Relaxed structures from a DFT study of these cases:
- an O vacancy with added NH near the interface of amorphous HfO2 on amorphous SiO2
- an O vacancy near the interface of amorphous HfO2 on amorphous SiO2

They can include metastable forms and reference structures, such as a clean host or a free molecule. Learned potentials proposed many of the starting structures, and made any amorphous part.

A periodic cell (HHf40NO149Si35, charge +2), relaxed in r2SCAN:
226
Lattice="11 0 0 0 11 0 0 0 24.3671" pbc="T T T"
O 6.995 3.661 0.042
Hf 7.998 7.353 0.118
Si 7.969 2.358 0.154
Hf 3.25 10.729 0.25
O 0.756 8.627 0.5
O 1.135 3.267 0.614
O 7.029 1.24 0.94
Hf 4.304 7.586 0.901
O 9.273 2.809 1.059
Hf 10.536 4.641 1.134
O 6.214 8.026 1.22
Hf 10.742 10.242 1.248
O 1.522 0.227 1.303
O 9.019 8.705 1.403
O 8.678 5.825 1.466
Hf 7.254 10.098 1.497
O 3.921 0.873 1.897
O 3.393 9.27 1.884
O 9.059 0.149 1.998
Hf 2.171 2.063 2.081
O 0.61 5.857 2.324
O 4.105 3.376 2.541
O 3.42 6.709 2.489
Hf 5.614 1.962 2.692
O 5.811 10.809 2.931
O 0.197 1.588 2.956
O 7.349 3.014 2.975
O 0.194 9.105 2.97
Hf 9.204 1.908 3.103
O 9.783 4.134 3.235
Hf 7.869 4.985 3.193
Hf 1.633 7.636 3.247
O 7.543 9.167 3.318
Hf 9.327 8.293 3.446
O 1.494 3.442 3.55
Hf 3.696 10.45 3.519
O 5.959 5.52 3.626
Hf 4.004 5.1 3.672
O 2.498 0.981 3.946
Hf 0.329 5.025 4.344
O 8.334 6.667 4.312
O 8.177 0.615 4.375
O 10.918 7.127 4.457
O 2.753 8.764 4.494
O 5.347 1.725 4.63
O 2.18 5.972 4.604
Hf 6.663 10.137 4.86
Hf 1.103 1.942 5.055
O 9.992 2.339 5.194
O 4.674 10.221 5.241
O 3.866 3.908 5.334
O 9.27 9.093 5.349
O 7.619 4.439 5.441
O 6.152 8.209 5.458
O 4.484 6.322 5.584
O 0.278 0.144 5.712
Hf 6.56 6.252 5.708
O 1.294 3.901 5.846
Hf 9.197 0.344 6.105
O 10.178 5.305 6.05
Hf 4.144 8.417 6.158
Hf 9.863 7.334 6.282
Hf 4.474 2.236 6.357
O 2.45 1.665 6.641
Hf 9.049 3.635 6.577
Hf 2.828 5.225 6.608
O 7.291 10.683 6.71
O 8.06 6.808 7.066
O 0.512 8.086 7.139
O 8.405 1.844 7.194
Hf 0.833 10.122 7.307
O 2.783 9.748 7.392
O 3.25 7.052 7.52
O 4.897 0.604 7.558
O 5.946 2.92 7.609
O 9.803 10.345 7.811
O 0.084 3.14 7.875
O 3.46 3.734 7.95
O 5.11 8.813 7.91
O 1.294 5.568 7.973
O 5.868 5.796 8.083
Hf 6.78 1.019 8.259
Hf 1.894 2.287 8.538
O 8.844 4.28 8.495
O 0.871 0.554 8.737
Hf 1.713 7.464 8.8
Hf 7.825 6.079 8.979
Hf 4.054 10.37 8.984
O 9.859 6.575 9.146
Hf 10.865 4.699 9.196
Hf 5.139 4.05 9.277
Hf 4.925 7.401 9.328
O 3.367 1.32 9.532
O 0.468 8.995 9.592
O 6.121 10.502 9.607
O 8.456 1.165 9.681
O 3.211 8.525 9.692
O 6.96 7.662 9.776
Hf 10.101 10.867 9.79
O 3.846 5.815 9.96
O 5.993 2.252 10.078
O 1.412 3.572 10.242
O 6.904 4.672 10.209
O 1.096 6.273 10.44
Hf 8.007 2.957 10.604
O 9.101 9.302 10.685
O 9.882 3.765 10.865
Hf 10.435 7.696 10.857
Hf 7.079 9.388 10.988
O 4.003 3.678 11.061
O 10.835 0.961 11.216
O 5.143 8.364 11.282
O 3.935 10.626 11.289
Hf 4.225 1.704 11.447
Hf 2.64 5.131 11.5
O 8.935 6.599 11.708
Hf 0.309 2.702 11.882
Si 4.198 9.323 12.213
O 7.369 10.889 12.206
O 2.4 1.918 12.392
O 7.906 2.449 12.458
O 0.399 7.703 12.549
O 5.482 1.592 12.94
O 7.271 8.149 12.891
O 1.086 4.418 12.971
O 2.906 8.744 12.986
Si 7.048 1.205 13.078
O 3.536 5.987 13.053
Si 8.373 6.941 13.166
O 5.242 9.718 13.43
O 1.551 10.807 13.722
Si 1.783 1.38 13.834
O 0.353 2.116 13.823
O 7.674 5.723 13.955
Si 0.052 7.473 14.105
Si 6.257 8.664 14.099
O 9.437 7.624 14.179
Si 2.107 9.411 14.248
O 9.687 4.172 14.34
Si 4.379 6.082 14.426
Si 0.301 4.496 14.467
O 5.447 7.337 14.511
O 7.499 0.932 14.61
O 5.067 4.62 14.62
O 0.477 6.078 14.757
O 0.885 8.596 14.893
O 2.822 1.734 14.996
Si 8.383 4.791 15.094
O 7.2 9.364 15.214
O 3.147 9.629 15.453
O 7.252 3.787 15.705
Si 7.834 10.815 15.701
O 3.576 6.344 15.836
O 0.769 3.833 15.87
Si 5.643 3.85 15.934
O 9.4 10.864 16.133
O 5.033 2.369 16.173
O 8.905 5.693 16.337
Si 3.515 1.889 16.444
H 5.37 8.767 16.69
O 0.494 1.332 16.855
Si 3.402 9.941 16.995
O 7.105 0.144 17.11
Si 1.021 2.872 17.14
O 5.082 4.681 17.235
N 5.037 9.559 17.229
O 3.399 0.514 17.289
O 2.632 2.915 17.327
Si 4.277 6.091 17.283
Si 10.163 0.558 17.401
O 5.507 7.125 17.594
Si 8.999 5.683 17.944
O 2.523 9.028 17.979
Si 6.317 10.213 18.146
O 9.291 1.684 18.194
O 3.19 6.432 18.428
O 10.315 6.472 18.438
O 0.317 3.319 18.535
O 8.873 4.189 18.501
O 10.456 10.443 18.543
O 7.768 6.396 18.647
O 7.099 8.887 18.644
Si 6.556 7.37 18.82
Si 9.792 2.994 19.015
Si 2.662 7.837 19.084
O 5.928 0.104 19.415
O 1.245 7.592 19.737
Si 10.705 7.174 19.841
Si 9.905 10.135 20.045
O 3.685 8.371 20.236
O 9.874 8.527 20.19
O 5.906 7.05 20.254
O 8.416 10.714 20.314
Si 6.992 0.42 20.6
O 9.624 2.836 20.631
O 7.165 2.008 20.723
O 10.468 6.122 21.062
O 10.893 10.861 21.12
Si 4.684 7.524 21.2
Si 8.295 2.799 21.569
O 3.831 6.276 21.766
O 7.725 4.265 21.939
O 6.323 10.878 21.954
O 5.355 8.447 22.368
Si 0.384 0.3 22.589
O 0.927 1.847 22.621
Si 10.629 6.565 22.618
O 1.002 7.494 22.551
O 5.141 4.212 22.661
O 2.53 4.091 22.825
Si 3.815 5.113 22.912
O 1.695 10.265 22.949
O 8.493 2.02 23.005
Si 6.095 9.731 23.03
Si 6.644 4.598 23.111
O 9.384 7.436 23.117
O 6.764 6.129 23.54
Si 1.57 8.642 23.495
Si 1.889 2.789 23.55
O 10.75 5.34 23.687
O 7.47 9.362 23.817
O 10.37 10.955 23.773
O 3.152 8.596 23.853
O 3.001 1.784 24.183
O 3.908 5.883 24.326
O 5.208 10.323 24.269

A periodic cell (HHf40NO149Si35, charge +2), relaxed in r2SCAN:
226
Lattice="11 0 0 0 11 0 0 0 24.3671" pbc="T T T"
O 6.989 3.668 0.062
Hf 7.994 7.359 0.121
Si 7.959 2.361 0.163
Hf 3.243 10.74 0.247
O 0.739 8.639 0.499
O 1.13 3.27 0.62
O 7.015 1.244 0.947
Hf 4.298 7.599 0.898
O 9.271 2.809 1.06
Hf 10.533 4.648 1.133
O 6.209 8.036 1.227
O 1.52 0.235 1.3
Hf 10.737 10.257 1.257
O 9.01 8.706 1.413
O 8.677 5.823 1.457
Hf 7.246 10.098 1.501
O 3.916 0.881 1.896
O 3.382 9.276 1.886
O 9.047 0.151 2.001
Hf 2.164 2.069 2.085
O 0.607 5.864 2.327
O 4.109 3.382 2.537
O 3.416 6.718 2.488
Hf 5.614 1.968 2.687
O 5.803 10.815 2.933
O 0.192 1.579 2.966
O 7.348 3.018 2.975
O 0.192 9.115 2.976
Hf 9.207 1.911 3.106
O 9.783 4.141 3.234
Hf 7.865 4.987 3.183
Hf 1.633 7.647 3.251
O 7.542 9.186 3.332
Hf 9.323 8.307 3.458
Hf 3.692 10.456 3.518
O 1.504 3.455 3.555
O 5.957 5.531 3.612
Hf 4.004 5.106 3.661
O 2.494 0.986 3.945
Hf 0.33 5.032 4.342
O 8.325 6.676 4.3
O 8.182 0.624 4.386
O 10.917 7.135 4.464
O 2.757 8.769 4.497
O 5.363 1.732 4.633
O 2.182 5.98 4.607
Hf 6.656 10.165 4.864
Hf 1.099 1.945 5.053
O 9.991 2.349 5.194
O 4.665 10.241 5.248
O 3.883 3.922 5.331
O 7.612 4.45 5.431
O 9.276 9.099 5.366
O 6.151 8.232 5.459
O 4.491 6.341 5.577
O 0.281 0.158 5.747
Hf 6.567 6.274 5.692
O 1.304 3.902 5.846
O 10.176 5.312 6.046
Hf 9.199 0.349 6.118
Hf 4.15 8.435 6.16
Hf 9.875 7.342 6.295
Hf 4.492 2.252 6.355
O 2.468 1.669 6.63
Hf 9.04 3.646 6.565
Hf 2.845 5.244 6.596
O 7.29 10.7 6.716
O 8.059 6.82 7.06
O 0.52 8.116 7.14
O 8.415 1.856 7.205
O 2.775 9.764 7.42
Hf 0.825 10.147 7.355
O 3.269 7.065 7.522
O 4.905 0.624 7.567
O 5.957 2.936 7.621
O 0.1 3.16 7.831
O 9.794 10.371 7.846
O 3.472 3.752 7.945
O 1.297 5.595 7.936
O 5.114 8.833 7.912
O 5.877 5.81 8.091
Hf 6.791 1.033 8.265
Hf 1.917 2.301 8.514
O 8.858 4.306 8.48
O 0.854 0.597 8.783
Hf 1.726 7.487 8.784
Hf 7.829 6.095 8.978
Hf 4.072 10.386 8.992
O 9.874 6.604 9.111
Hf 10.876 4.721 9.154
Hf 5.137 4.073 9.288
Hf 4.933 7.418 9.332
O 3.367 1.339 9.536
O 0.48 9.018 9.595
O 6.15 10.509 9.601
O 8.463 1.191 9.7
O 3.22 8.537 9.701
O 6.964 7.679 9.778
Hf 10.099 10.898 9.831
O 3.872 5.822 9.954
O 5.986 2.271 10.1
O 1.415 3.566 10.195
O 6.912 4.685 10.21
O 1.105 6.272 10.394
Hf 8.004 2.974 10.624
O 9.114 9.315 10.705
O 9.899 3.769 10.839
Hf 10.446 7.698 10.842
Hf 7.087 9.395 10.994
O 3.978 3.701 11.093
O 10.794 0.957 11.321
O 5.143 8.378 11.3
O 3.996 10.654 11.274
Hf 4.232 1.728 11.456
Hf 2.645 5.185 11.523
O 8.925 6.596 11.655
Hf 0.351 2.733 11.811
Si 4.208 9.36 12.224
O 7.354 10.9 12.215
O 2.386 1.844 12.406
O 7.889 2.465 12.47
O 0.449 7.604 12.51
O 1.142 4.425 12.88
O 7.294 8.143 12.891
O 5.473 1.602 12.963
O 2.848 8.905 12.958
Si 7.039 1.216 13.091
O 3.554 6.067 13.054
Si 8.39 6.916 13.133
O 5.248 9.705 13.457
Si 1.779 1.432 13.885
O 0.434 2.36 13.89
O 7.692 5.696 13.917
O 1.374 10.882 13.889
Si 0.102 7.345 14.068
O 9.487 7.561 14.129
Si 6.289 8.661 14.103
O 9.674 4.106 14.332
Si 2.036 9.465 14.263
Si 0.321 4.302 14.437
Si 4.389 6.11 14.436
O 5.487 7.337 14.542
O 7.508 0.942 14.617
O 5.047 4.632 14.62
O 0.489 5.932 14.687
O 0.906 8.498 14.854
O 2.85 1.768 15.016
Si 8.399 4.779 15.075
O 7.242 9.368 15.206
O 3.1 9.674 15.451
O 7.246 3.808 15.704
Si 7.858 10.822 15.702
O 3.572 6.376 15.835
Si 5.641 3.873 15.936
O 0.747 3.835 15.951
O 9.424 10.888 16.132
O 5.05 2.388 16.195
O 8.922 5.693 16.311
Si 3.536 1.906 16.475
H 5.374 8.772 16.652
O 0.522 1.324 16.898
Si 3.405 9.954 16.99
O 7.126 0.139 17.113
Si 1.038 2.869 17.2
O 5.072 4.707 17.233
N 5.046 9.566 17.189
O 3.426 0.524 17.305
Si 4.253 6.107 17.288
Si 10.174 0.562 17.419
O 2.652 2.92 17.367
O 5.465 7.151 17.621
Si 9.001 5.69 17.919
O 2.54 9.038 17.982
Si 6.321 10.206 18.133
O 9.303 1.69 18.208
O 3.154 6.43 18.427
O 10.291 6.509 18.434
O 8.911 4.199 18.489
O 0.345 3.292 18.607
O 7.734 6.368 18.598
O 7.099 8.88 18.637
O 10.441 10.434 18.554
Si 6.549 7.366 18.82
Si 9.801 2.997 19.038
Si 2.653 7.844 19.086
O 5.917 0.095 19.4
O 1.229 7.625 19.733
Si 10.692 7.191 19.843
Si 9.886 10.14 20.057
O 3.688 8.361 20.235
O 9.855 8.533 20.214
O 5.922 7.054 20.268
O 8.397 10.719 20.317
Si 6.968 0.418 20.595
O 9.596 2.842 20.647
O 7.136 2.007 20.727
O 10.47 6.127 21.057
O 10.871 10.874 21.128
Si 4.687 7.518 21.203
Si 8.264 2.798 21.577
O 3.833 6.268 21.761
O 7.699 4.264 21.95
O 6.295 10.868 21.945
O 5.344 8.438 22.382
Si 0.368 0.311 22.595
O 0.913 1.857 22.625
Si 10.626 6.566 22.615
O 0.995 7.501 22.552
O 5.126 4.207 22.688
O 2.515 4.099 22.827
Si 3.803 5.116 22.918
O 1.68 10.275 22.948
O 8.464 2.017 23.011
Si 6.086 9.728 23.033
Si 6.628 4.601 23.13
O 9.376 7.43 23.116
Si 1.556 8.653 23.496
Si 1.879 2.795 23.552
O 6.749 6.133 23.556
O 10.753 5.342 23.684
O 7.465 9.366 23.815
O 10.358 10.969 23.783
O 3.139 8.61 23.855
O 2.996 1.79 24.175
O 3.889 5.898 24.326
O 5.202 10.321 24.274

A periodic cell (HHf40NO149Si35, charge +3, net moment 1 μB), relaxed in r2SCAN:
226
Lattice="11 0 0 0 11 0 0 0 24.3671" pbc="T T T"
O 7.001 3.658 0.075
Hf 7.993 7.339 0.118
Si 7.96 2.341 0.159
Hf 3.232 10.738 0.237
O 0.731 8.659 0.516
O 1.139 3.258 0.626
O 6.998 1.227 0.934
Hf 4.292 7.601 0.893
O 9.278 2.774 1.055
Hf 10.534 4.628 1.118
O 6.207 8.013 1.235
O 1.535 0.249 1.29
Hf 10.75 10.289 1.29
O 8.677 5.789 1.442
O 9.001 8.683 1.419
Hf 7.234 10.063 1.491
O 3.924 0.869 1.884
O 3.353 9.262 1.905
O 9.015 0.121 2.006
Hf 2.179 2.077 2.085
O 0.603 5.863 2.313
O 4.135 3.372 2.487
O 3.404 6.71 2.482
Hf 5.627 1.955 2.628
O 5.798 10.79 2.94
O 0.179 1.524 2.997
O 7.354 2.996 2.964
O 0.19 9.124 2.995
Hf 9.217 1.877 3.094
O 9.787 4.117 3.226
Hf 7.859 4.961 3.154
Hf 1.64 7.664 3.248
O 7.526 9.16 3.333
Hf 9.317 8.302 3.45
Hf 3.715 10.452 3.514
O 1.603 3.503 3.556
Hf 3.978 5.079 3.616
O 5.944 5.5 3.597
O 2.505 0.968 3.929
Hf 0.338 5.03 4.289
O 8.314 6.655 4.282
O 8.174 0.598 4.4
O 10.911 7.13 4.445
O 2.78 8.761 4.51
O 5.358 1.726 4.587
O 2.18 5.981 4.626
Hf 6.661 10.153 4.858
Hf 1.062 1.894 4.989
O 9.971 2.311 5.193
O 3.903 3.929 5.318
O 4.663 10.265 5.293
O 7.591 4.423 5.433
O 9.248 9.086 5.378
O 6.144 8.233 5.467
O 4.494 6.346 5.567
Hf 6.568 6.26 5.649
O 0.273 0.134 5.754
O 1.299 3.853 5.817
O 10.187 5.282 6.009
Hf 9.194 0.34 6.124
Hf 4.154 8.423 6.157
Hf 4.468 2.253 6.261
Hf 9.873 7.313 6.272
Hf 9.044 3.634 6.531
O 2.484 1.639 6.573
Hf 2.868 5.257 6.578
O 7.243 10.71 6.745
O 8.059 6.788 7.038
O 0.509 8.103 7.122
O 8.424 1.848 7.223
Hf 0.817 10.125 7.362
O 3.309 7.038 7.547
O 2.761 9.7 7.46
O 4.862 0.561 7.572
O 5.906 2.822 7.621
O 0.16 3.138 7.788
O 3.472 3.742 7.919
O 1.298 5.592 7.887
O 5.116 8.824 7.937
O 9.799 10.382 7.86
O 5.885 5.761 8.083
Hf 6.841 1.02 8.308
Hf 1.93 2.28 8.448
O 8.893 4.281 8.454
O 0.91 0.569 8.809
Hf 1.719 7.464 8.755
Hf 7.851 6.059 8.951
Hf 10.903 4.686 9.122
O 9.892 6.572 9.098
Hf 4.048 10.263 9.054
Hf 5.143 4.035 9.281
Hf 4.955 7.352 9.318
O 3.505 1.292 9.409
O 0.487 8.999 9.585
O 6.15 10.493 9.618
O 8.479 1.166 9.71
O 3.218 8.456 9.735
O 6.979 7.638 9.766
Hf 10.129 10.859 9.85
O 3.914 5.76 9.951
O 6.025 2.243 10.105
O 1.448 3.514 10.157
O 6.934 4.648 10.187
O 1.126 6.235 10.366
Hf 8.038 2.961 10.638
O 9.131 9.277 10.699
O 9.936 3.735 10.816
Hf 10.462 7.656 10.837
Hf 7.108 9.36 10.984
O 3.99 3.642 11.069
O 10.796 0.916 11.344
O 5.158 8.362 11.275
O 3.948 10.614 11.261
Hf 4.285 1.685 11.429
Hf 2.656 5.146 11.502
O 8.949 6.563 11.662
Hf 0.392 2.694 11.784
Si 4.209 9.32 12.211
O 7.382 10.865 12.212
O 2.426 1.801 12.374
O 7.9 2.44 12.478
O 0.467 7.585 12.5
O 1.166 4.39 12.847
O 5.488 1.559 12.946
O 7.314 8.115 12.882
O 3.57 6.042 13.012
O 2.868 8.849 12.962
Si 7.06 1.181 13.085
Si 8.417 6.891 13.139
O 5.261 9.684 13.426
Si 1.823 1.404 13.863
O 0.477 2.328 13.862
O 7.719 5.68 13.933
O 1.421 10.852 13.883
Si 0.12 7.317 14.057
O 9.508 7.552 14.13
Si 6.295 8.631 14.074
O 9.688 4.05 14.273
Si 2.057 9.426 14.258
Si 0.334 4.26 14.406
Si 4.381 6.096 14.407
O 5.483 7.321 14.522
O 7.498 0.913 14.62
O 5.047 4.627 14.609
O 0.499 5.891 14.647
O 0.929 8.463 14.855
O 2.885 1.753 15.002
Si 8.437 4.729 15.059
O 7.203 9.345 15.216
O 3.13 9.634 15.448
O 7.251 3.811 15.71
Si 7.837 10.8 15.711
O 3.526 6.382 15.778
O 0.758 3.798 15.918
Si 5.648 3.913 15.945
O 5.049 2.435 16.236
O 9.391 10.864 16.163
O 9.057 5.576 16.291
H 5.475 9.018 16.45
Si 3.543 1.914 16.472
O 0.503 1.303 16.91
Si 3.363 9.939 16.989
O 7.063 0.117 17.105
Si 1.017 2.854 17.19
O 5.086 4.807 17.208
N 5.052 9.555 17.201
O 3.475 0.505 17.276
Si 4.174 6.149 17.25
Si 10.143 0.567 17.437
O 2.631 2.887 17.375
O 5.276 7.306 17.652
Si 8.955 5.678 17.893
O 2.533 9.033 17.993
O 9.265 1.722 18.181
Si 6.342 10.209 18.197
O 7.566 6.341 18.297
O 3.034 6.392 18.371
O 10.164 6.575 18.463
O 0.302 3.316 18.573
O 8.859 4.241 18.591
O 10.398 10.454 18.588
O 7.076 8.861 18.67
Si 6.474 7.353 18.771
Si 9.77 3.012 19.04
Si 2.608 7.808 19.078
O 5.885 0.091 19.438
O 1.176 7.647 19.721
Si 10.639 7.214 19.863
Si 9.85 10.157 20.093
O 5.933 6.991 20.241
O 3.686 8.291 20.198
O 9.815 8.554 20.267
O 8.353 10.731 20.33
Si 6.934 0.435 20.639
O 9.589 2.808 20.648
O 7.105 2.022 20.744
O 10.456 6.128 21.06
Si 4.696 7.475 21.179
O 10.832 10.893 21.157
Si 8.26 2.794 21.581
O 3.845 6.235 21.755
O 7.71 4.263 21.965
O 6.263 10.886 21.987
O 5.345 8.427 22.336
Si 0.351 0.318 22.618
O 0.905 1.859 22.635
Si 10.629 6.552 22.619
O 0.993 7.49 22.569
O 5.129 4.183 22.71
O 2.514 4.095 22.833
Si 3.809 5.1 22.926
O 8.457 1.998 23.007
Si 6.073 9.701 23.034
O 1.661 10.273 22.95
Si 6.631 4.588 23.141
O 9.382 7.411 23.13
Si 1.539 8.654 23.508
Si 1.885 2.787 23.551
O 6.739 6.123 23.557
O 10.757 5.315 23.674
O 7.459 9.336 23.802
O 10.351 10.985 23.816
O 3.127 8.611 23.855
O 3.011 1.783 24.16
O 3.891 5.899 24.327
O 5.197 10.257 24.302

A periodic cell (HHf40NO149Si35, charge +4), relaxed in r2SCAN:
226
Lattice="11 0 0 0 11 0 0 0 24.3671" pbc="T T T"
O 6.942 3.47 0.09
Hf 8.048 7.309 0.128
Si 8.04 2.26 0.192
Hf 3.241 10.661 0.227
O 0.855 8.511 0.496
O 1.208 3.272 0.559
Hf 4.299 7.541 0.86
O 7.285 1.054 1.051
O 9.309 2.827 1.07
Hf 10.57 4.6 1.133
Hf 10.78 10.152 1.21
O 1.549 0.206 1.318
O 6.214 8.001 1.263
O 8.966 8.813 1.405
O 8.741 5.847 1.482
Hf 7.078 9.931 1.503
O 3.986 0.832 1.822
O 3.404 9.228 1.825
Hf 2.34 2.065 1.939
O 0.636 5.791 2.333
O 9.668 0.299 2.358
O 3.45 6.662 2.432
O 4.08 3.329 2.565
Hf 5.632 1.914 2.759
O 0.373 2.068 2.896
O 0.228 8.996 2.918
O 5.736 10.751 2.945
O 7.324 3.041 2.954
Hf 9.146 1.988 3.196
Hf 7.888 5.033 3.218
Hf 1.635 7.542 3.189
O 9.759 4.155 3.283
O 1.192 3.229 3.358
O 7.575 9.258 3.358
Hf 9.352 8.35 3.495
Hf 3.628 10.404 3.501
O 5.996 5.571 3.61
Hf 4.072 5.121 3.69
O 2.499 1.02 3.881
O 8.356 6.715 4.324
O 8.078 0.693 4.409
Hf 0.29 5.024 4.41
O 2.754 8.702 4.431
O 2.198 5.89 4.524
O 10.934 7.1 4.481
O 5.395 1.685 4.666
Hf 6.591 10.184 4.895
Hf 1.18 1.915 5.15
O 10.026 2.301 5.174
O 4.59 10.227 5.231
O 3.905 3.866 5.29
O 7.643 4.46 5.442
O 6.117 8.22 5.428
O 9.345 9.125 5.367
O 4.489 6.287 5.554
O 1.321 3.877 5.746
O 0.314 0.149 5.771
Hf 6.57 6.273 5.75
Hf 9.205 0.305 6.092
O 10.165 5.302 6.102
Hf 4.114 8.398 6.136
Hf 9.876 7.323 6.314
Hf 4.516 2.252 6.398
Hf 9.052 3.603 6.605
Hf 2.813 5.163 6.568
O 2.493 1.641 6.666
O 7.301 10.651 6.718
O 8.056 6.865 7.079
O 0.534 8.064 7.137
O 8.421 1.812 7.186
O 2.779 9.745 7.378
Hf 0.82 10.089 7.381
O 4.934 0.598 7.545
O 3.227 7.024 7.454
O 5.994 2.928 7.619
O 9.793 10.374 7.846
O 3.49 3.71 7.916
O 5.104 8.794 7.88
O 0.052 3.067 7.95
O 1.309 5.512 7.953
O 5.902 5.803 8.047
Hf 6.81 1.008 8.264
Hf 1.881 2.276 8.545
O 8.822 4.273 8.498
O 0.9 0.53 8.809
Hf 1.739 7.415 8.771
Hf 4.062 10.367 8.949
Hf 7.846 6.09 8.985
O 9.884 6.573 9.092
Hf 10.868 4.661 9.161
Hf 5.153 4.056 9.267
Hf 4.94 7.4 9.312
O 3.386 1.321 9.511
O 0.495 8.975 9.559
O 6.151 10.485 9.583
O 8.475 1.182 9.706
O 3.226 8.504 9.669
O 6.965 7.667 9.772
Hf 10.109 10.901 9.829
O 3.856 5.798 9.892
O 6.006 2.252 10.083
O 1.434 3.539 10.24
O 6.899 4.69 10.212
O 1.106 6.241 10.4
Hf 8.006 2.977 10.611
O 9.131 9.306 10.686
Hf 10.469 7.683 10.819
O 9.906 3.743 10.872
Hf 7.105 9.387 10.953
O 4 3.68 11.053
O 3.976 10.628 11.229
O 10.83 0.928 11.335
O 5.151 8.352 11.283
Hf 4.238 1.705 11.412
Hf 2.63 5.139 11.454
O 8.94 6.584 11.635
Hf 0.353 2.705 11.844
Si 4.189 9.336 12.168
O 7.35 10.863 12.228
O 2.435 1.825 12.432
O 7.882 2.446 12.459
O 0.44 7.603 12.51
O 5.456 1.578 12.942
O 1.185 4.393 12.892
O 7.314 8.125 12.873
O 2.842 8.876 12.93
O 3.555 6.095 12.95
Si 7.019 1.202 13.058
Si 8.419 6.901 13.114
O 5.216 9.683 13.421
Si 1.858 1.421 13.913
O 0.504 2.334 13.934
O 7.737 5.669 13.899
Si 6.268 8.637 14.022
O 1.445 10.872 13.956
Si 0.108 7.317 14.062
O 9.492 7.545 14.139
Si 2.052 9.419 14.243
O 9.719 4.023 14.319
Si 4.345 6.152 14.33
Si 0.374 4.259 14.437
O 5.49 7.318 14.524
O 7.447 0.949 14.611
O 4.962 4.681 14.627
O 0.49 5.899 14.68
O 0.925 8.465 14.859
Si 8.456 4.743 15.035
O 2.937 1.727 15.068
O 7.115 9.352 15.221
O 3.155 9.559 15.443
O 7.224 3.903 15.725
O 3.443 6.526 15.689
Si 7.736 10.826 15.687
O 0.874 3.805 15.946
Si 5.635 4.055 15.962
O 9.259 10.85 16.212
O 9.09 5.577 16.275
H 5.621 9.162 16.327
O 5.022 2.629 16.389
Si 3.606 1.883 16.526
O 0.408 1.283 16.889
O 6.849 0.114 17.034
Si 3.428 9.873 16.958
Si 4.069 6.311 17.136
O 3.844 0.394 17.194
Si 0.994 2.799 17.196
O 5.14 5.124 17.17
N 5.108 9.14 17.227
Si 10.052 0.569 17.443
O 2.587 2.662 17.502
O 5.223 7.721 17.595
Si 8.904 5.685 17.856
O 2.54 9.136 18.043
O 7.454 6.37 18.106
O 9.176 1.734 18.179
Si 6.32 10.207 18.209
O 3.07 6.539 18.349
O 0.229 3.316 18.537
O 10.042 6.624 18.484
O 8.783 4.278 18.61
O 10.325 10.455 18.59
O 7.173 8.92 18.687
Si 6.552 7.441 18.771
Si 9.702 3.028 19.026
Si 2.553 7.904 19.116
O 5.855 0.059 19.457
O 1.107 7.666 19.672
Si 10.574 7.223 19.877
O 5.858 7.005 20.122
Si 9.819 10.16 20.105
O 3.627 8.33 20.255
O 9.757 8.557 20.299
O 8.331 10.749 20.366
O 9.554 2.808 20.633
Si 6.906 0.436 20.668
O 7.073 2.02 20.795
O 10.433 6.111 21.051
O 10.85 10.866 21.131
Si 4.665 7.46 21.16
Si 8.265 2.769 21.618
O 3.862 6.176 21.675
O 7.734 4.234 22.045
O 6.219 10.857 21.99
O 5.398 8.361 22.292
O 1.03 7.435 22.501
Si 0.357 0.266 22.602
O 0.913 1.803 22.611
Si 10.659 6.506 22.616
O 2.538 4.03 22.723
O 5.148 4.157 22.704
Si 3.81 5.053 22.867
O 1.665 10.216 22.945
O 8.514 1.948 23.019
Si 6.09 9.646 23.016
O 9.43 7.388 23.145
Si 6.635 4.504 23.221
Si 1.897 2.757 23.491
Si 1.603 8.573 23.459
O 10.783 5.279 23.671
O 6.764 6.028 23.697
O 3.201 8.568 23.762
O 7.462 9.258 23.765
O 10.337 10.912 23.774
O 3.013 1.748 24.139
O 3.846 5.87 24.252
O 5.234 10.203 24.302
